DFT results

When HfO2 (phase not stated) is measured, the electron affinity is 2.7 eV. We ran DFT (r2SCAN) on the (010) surface of cotunnite HfO2 [Pnma] (6.6 Å film) and found that its electron affinity is 2.90 eV.
We ran DFT (PBEsol) on a rhombohedral TlKCl2(11-20) slab [R3m, rhombohedral] (8.7 Å thick) and found that its electron affinity is 1.69 eV.
Experimentally, AlSb (zincblende, F-43m) has an electron affinity of 3.65 eV. We ran DFT (r2SCAN) on a tetragonal aluminum antimonide(0 0 1) slab [P42/mnm, tetragonal] (10.9 Å thick) and found that its electron affinity is 4.05 eV.
We ran DFT (r2SCAN) on a tetragonal ordered SrMg0.5Zn0.5Bi2(1 0 0) slab [I-4m2, tetragonal] (4.5 Å thick) and found that its electron affinity is 3.55 eV.
When the (110) surface of In2SbBi [I-42d] (9.4 Å film) is calculated with SCAN, the electron affinity is 4.04 eV.
We ran hybrid DFT (HSE06) on a monoclinic PuK2Cl6(0 0 1) slab [C2/m, monoclinic] (12.0 Å thick) (remark: doubtful: the cells may differ in a second way, such as a distortion that only some of them made, so their differences needn't come from the stated change) and found that its electron affinity is 4.77 eV.
We ran hybrid DFT (HSE06) on a monoclinic Bi2Ba5O2(0 1 0) slab [C2/m, monoclinic] (5.5 Å thick) and found that its electron affinity is 1.85 eV.
When a monoclinic IrYO4(0 0 1) slab [P21/c, monoclinic] (7.2 Å thick) is calculated with DFT (r2SCAN), the electron affinity is 4.84 eV.
When a tetragonal Ga2SiS(1 1 0) slab [I-42d, tetragonal] (9.8 Å thick) is calculated with r²SCAN+D3(BJ)-ATM, the electron affinity is 4.25 eV.
When a neutral Hf-on-Zr antisite defect in a sheet of ordered Hf0.6Zr0.4Se2 (30-atom supercell) is calculated with optB86b-vdW, the electron affinity is 5.18 eV.
When a tetragonal CaKRbH4(1 0 0) slab [I4mm, tetragonal] (11.0 Å thick) is calculated with TPSS, the electron affinity is 0.74 eV.
When an orthorhombic AlBP2(1 0 0) slab [Pmn21, orthorhombic] (8.6 Å thick) is calculated with HISS, the electron affinity is 3.60 eV.